Simulation summary

tetragonal La10O3Sn4 in I4/mmm, bismuth substitutional on tin (Bi_Sn) (9-fold site), 1 of 8 replaced; r2SCAN; density of states within about 0.4 eV of the Fermi level: 0.851 states/eV per atom
trigonal Ag3Co5Ti2 in P3m1, cadmium substitutional on silver (Cd_Ag) (site 1 of 3), with 16.7% cadmium; PBEsol; density of states within about 0.4 eV of the Fermi level: 1.055 states/eV per atom; spin polarisation near the Fermi level: -44.60 %; net spin moment of the cell: 16.16 μB; largest spin moment on one atom: 1.701 μB
tetragonal Au4FeMnZn2 in P4/mmm; PBEsol; density of states within about 0.4 eV of the Fermi level: 0.561 states/eV per atom; spin polarisation near the Fermi level: -48.51 %; largest spin moment on one atom: 3.720 μB; orbital moment of the most magnetic element: -0.015 μB; energy of mixing from MnAu2Zn and FeAu2Zn in the Fm-3m structure: -5.043 meV/atom
monoclinic La3Ru2Zn9 in C2/m, calcium substitutional on lanthanum (Ca_La) (17-fold site), 1 of 6 replaced; BEEF-vdW; density of states within about 0.4 eV of the Fermi level: 0.647 states/eV per atom
tetragonal CrPd3Ti4 in P4/mmm; r2SCAN+rVV10; density of states within about 0.4 eV of the Fermi level: 1.075 states/eV per atom
Mo10Si5P in I422, Sb substituting for Si (next to 8 Mo and 2 P), 1 in 15; HSE06; density of states within about 0.4 eV of the Fermi level: 0.547 states/eV per atom
orthorhombic AgCuIn4 in Cccm, neutral silver-on-copper antisite defect (Ag_Cu), supercell of 36 atoms; PBEsol; density of states within about 0.4 eV of the Fermi level: 0.348 states/eV per atom